| crystal | symmetry | system | functional | remark | result |
|---|---|---|---|---|---|
| adsorbed PH$_{2}$ on Al/Co-terminated CoAl(110) | - | - | r²SCAN+rVV10//rev-vdW-DF2 | the same calculation in rev-vdW-DF2 missed its lab check; the slab's lower magnetic state isn't used | formation energy (against PH3(g) and H2(g)) -2.32 eV |
| bare W(110) surface versus an amorphous Si$_{3}$N$_{4}$ surface with 4.3 NH$_{2}$ per nm² and 4.3 NH per nm² | - | initial uptake of bis(acetylacetonato)dioxomolybdenum with no inhibitor, P$_{prec}$ = 10 Pa | transition-state theory on r²SCAN+rVV10 (no better than guessing on published processes) | this method missed its lab check on sticking probabilities; first steps on ideal surfaces, not a film's selectivity; one patch of a glass that a learned potential made; the slab has a lower form; this approach missed its lab check on selectivity; uptake on Si3N4 may be too low; uptake on W(110) may be too high | log10 of the uptake rate on W(110) over that on Si3N4 (150 °C) 1.2; log10 of the uptake rate on W(110) over that on Si3N4 (250 °C) 2.2; log10 of the uptake rate on W(110) over that on Si3N4 (350 °C) 3.0 |
| 4H-SiC | P63mc | B on C's site next to interstitial C, 4H polytype, charge 0, spin 1/2, on the quasi-cubic site of C, about Cs symmetry, nucleus: B with 1 C at 1.39 Å and 2 Si at 1.87 to 1.90 Å, part of the defect, 1.39 Å from the atom with the most spin | r²SCAN on HSE06 geometries | this charge is never the stable one; in a test radical the isotropic part was over 25% off the all-electron value | isotropic ¹¹B hyperfine coupling a -13.3 MHz; axial ¹¹B hyperfine coupling b (A∥ = a + 2b) 7.08 MHz |
| wet-etch reaction in which H$_{3}$PO$_{4}$ in water breaks the Si-Si bond of silicon modeled as a SiH(SiH$_{3}$)(OH)-SiH$_{3}$ cluster | - | microsolvated by 3 additional H2O, c(etchant) = 1 mol/L, direct path without an adduct | LC-ωPBE-D3(BJ)/SMD//B3LYP-D4 | this method missed its lab check | Gibbs energy of the reactant complex relative to the separated reactants (25 °C) 26.4 kJ/mol; Gibbs energy of the transition state relative to the separated reactants (Si-O forms, Si-Si breaks and 2 H transfers, 25 °C) 120.7 kJ/mol; Gibbs energy of the product complex relative to the separated reactants (25 °C) -62.9 kJ/mol |
| elementary step Ir(CO)$_{4}$* + * → Ir(CO)$_{3}$* + CO* on Ir(111) | - | - | harmonic transition-state theory on r²SCAN+rVV10//rev-vdW-DF2 | the same calculation in rev-vdW-DF2 missed its lab check on barriers | log10 of the backward rate constant in s⁻¹ (300 °C, per site at unit coverages) 5.3 |
| tetragonal GeSi$_{3}$ | P$\bar{4}$m2 | Se$_\text{Ge}$ defect, ordered phase of the alloy, optimal growth conditions for incorporation, chemical potentials of -0.77 eV (Se) and 0 eV (Ge) relative to their elemental references | r²SCAN with HSE06 band edges | not checked against measurements | formation energy with Fermi level at valence band top (charge +2) 1.20 eV; formation energy with Fermi level at valence band top (charge +1) 1.55 eV; formation energy with Fermi level at valence band top (charge 0) 2.39 eV; formation energy with Fermi level in mid gap 2.02 eV |
| the reaction Ta(NH)F3* → Ta(HF)NF2* on N-terminated ε-TaN(10-11) | - | - | RPBE//rev-vdW-DF2 | a lower path, on which other bonds change too, may exist; the barrier may be too low, as DFT didn't follow the whole path; a much lower path may exist | activation barrier from the adsorbed reactant 2.46 eV |
| clean Ru(0001) | - | bis(cyclopentadienyl)ruthenium adsorbed on a full inhibitor layer of 3-hexyne (bound by hexyne → C6H9* + ½ H2; 3.2 per nm²), surface cell area 1.57 nm², p = 10 Pa | transition-state theory on r²SCAN+rVV10 | not checked against measurements; with estimated vibrations | log10 of the equilibrium fractional coverage by the intact molecule, ignoring reactions (250 °C) -6.7 |
| Σ25(534)[11$\bar{2}$] symmetric tilt GB in bcc Ta | - | - | r²SCAN | not checked against measurements | work of separation 4.55 J/m² |
| amorphous Si$_{3}$N$_{4}$ film surface with NH$_{2}$ and NH site densities of 4.3 and 4.3 nm⁻², respectively | - | reaction N-H* + MoCl5 → N-MoCl4* + HCl at a full inhibitor layer of 1,2,4-triazole (bound by triazole + NH2* → C2H2N3* + NH3; 3.4 per nm²), less one molecule per cell,, 1.16 nm² surface unit cell | HSE06-D3(BJ)//r²SCAN+rVV10 | not checked against measurements; an unconfirmed saddle; its edge-sharing tetrahedra may be unusually reactive; one patch of a glass that a learned potential made; the slab has a lower form | transition-state energy (relative to the separated reactants) -0.25 eV; activation barrier (from the adsorbed state) 1.44 eV; shift of the transition-state energy by the inhibitor (inhibited less uninhibited surface, each at its best site) 1.02 eV |
| H-covered Si(100)-p(2×1) with all dimers doubly occupied (one H per dimer Si) | - | C atom (in CH3In; bonded to 3 H and In) of reacted InMe3 (split into CH3In (on Si) and 2 × CH3 (on Si)), 0.85 nm⁻² coverage | PBEsol ΔSCF on r²SCAN+rVV10 geometries | its lab check passed, but had no case like this; other products may be lower | core-level C 1s binding energy (from the vacuum level of the adsorbate-free surface, calibrated to one measured line) 288.37 eV |
| clean monoclinic HfO$_{2}$($\bar{1}$11) slab | - | B atom (bonded to 3 Cl, and to O of the surface) of intact adsorbed BCl3, 0.76 nm⁻² coverage | r²SCAN ΔSCF on r²SCAN+rVV10 geometries | its lab check passed, but had no case like this | core-level B 1s binding energy (from the vacuum level of the adsorbate-free surface, calibrated to one measured line) 197.89 eV |
| alpha-Al$_{2}$O$_{3}$ | R$\bar{3}$c | Pd$_\text{i}$ defect | r²SCAN | - | distance from the Pd atom to its nearest neighbour, O (charge +2) 2.09 Å; distance from the Pd atom to its nearest neighbour, O (charge +1) 2.07 Å; distance from the Pd atom to its nearest neighbour, O (charge 0) 2.04 Å; distance from the Pd atom to its nearest neighbour, Al (charge -2) 2.18 Å |
| the gas-phase dissociative ionization e⁻ + 1-C4H8 → CH3CH2CHCH + H⁺ + 2 e⁻ | - | parent molecule: 1-butene | ωB97M-V//ωB97X-D3(BJ) | - | thermochemical threshold energy at 0 K 18.18 eV |
| gaseous SeCl(NHMe) | - | name: chloro(methylamido)selenium | ωB97M-V without VV10//ωB97X-D3(BJ) | not checked against measurements | mean static electronic polarizability 9.88 Å³ |
| methylated amorphous SiO$_{2}$ with 2.8 × 10¹⁴ Si-CH$_{3}$/cm² and 1.4 × 10¹⁴ OH/cm² (SiOCH model) | - | reaction O-H* + Si2H6 → O-SiH3* + SiH4, surface cell area 1.45 nm², p = 10 Pa | transition-state theory on rev-vdW-DF2//r²SCAN+rVV10 | this method missed its lab check on sticking probabilities; one patch of a glass that a learned potential made; the slab may have a lower form; with estimated vibrations | log10 of the net rate per site in s⁻¹, ignoring competing reactions (150 °C) -15.8; log10 of the net rate per site in s⁻¹, ignoring competing reactions (250 °C) -12.7; log10 of the net rate per site in s⁻¹, ignoring competing reactions (350 °C) -10.5; log10 of the net rate per site in s⁻¹, ignoring competing reactions (450 °C) -8.9 |